DFT results

tetragonal GeS2 (P42/nmc, tetragonal) (under +1.2% shear between [100] and [001]) was studied in DFT-LDA, where its computed minimum direct energy gap equals 1.088 eV.